First-principles data

- Cu (Fm-3m): PBE B_0 140 GPa; vs expt.: bulk modulus = 140 GPa (293 K, soft)
- ordered MnSe0.5Te0.5 (R-3m), +2.4% shear strain between [11-20] and [1-100]: PBE magnetic moment per atom 0.00 μB/atom
- D03 Fe3Ga, on the lattice of Fe3Al: PBE computed E_g 0.00 eV
- ordered Mg0.4Zn0.6O (Imm2): r2SCAN+rVV10 (remark: doubtful: it includes the strain energy of another functional's geometry) enthalpy of formation -2.19 eV/atom
- RuCo2NiSi8 (P4/mmm), at 8 GPa: PBEsol ΔV/V_0 -3.884 %
- LaPdCu4 (R3m), at 12 GPa: PBEsol ΔV/V_0 -8.211 %
- epsilon-Ti2N (P42/mnm): optB88-vdW computed E_g 0.00 eV
- NiCo9Al2 (P-3m1), at 2.5 GPa: PBEsol unit cell dimension a 3.918 Å, length of lattice vector c 9.628 Å, ρ 8.342 g/cm3, mean NN distance 2.375 Å, ⟨d_NN⟩ (Co site, 8-fold coordination) 2.403 Å
- ordered Mg0.5Hg0.25Zn0.25O (P4/mmm), +1% biaxial strain in the (100) plane: r2SCAN near-Fermi-level density of states (DOS, window half-width ≈ 0.2 eV) 0.077 states/eV per atom, E_strain 0.812 meV/atom, average in-plane stress (σ_xx + σ_yy)/2 (tensile > 0) 1.467 GPa
- Ga3PAs2 (Imm2): PBE cell volume per atom 23.0 A^3/atom
- GaN (P63/mmc), at 2 GPa: r2SCAN computed minimum direct energy gap 2.170 eV; vs expt.: GaN (2H, P63mc) at ambient pressure: band gap = 3.4 eV
- SbTaC2 (P3m1): PBE+D3(BJ) enthalpy of formation 0.61 eV/atom
- SnAsSe3, 2D form, +4.8% uniaxial strain in its plane, at right angles to a shortest lattice vector: SevenNet-l3i5 (machine-learned potential) E_strain 2.890 meV/atom, uniaxial stress as force per unit width (positive for tension) 0.270 N/m
- ordered In0.5Ga0.5P (P3m1): PBEsol (remark: doubtful: it includes the strain energy of another functional's geometry) enthalpy of formation -0.27 eV/atom
- Y2ScGaAlN5 (Cm), +1.5% uniaxial strain along [100]: PBEsol cell volume per atom 11.8 A^3/atom
- zinc-blende ZnSe (F-43m), -2% biaxial strain in the (001) plane: GW (G₀W₀@PBE) computed minimum direct energy gap 2.379 eV; vs expt.: unstrained ZnSe (F-43m): band gap = 2.58 eV (298 K)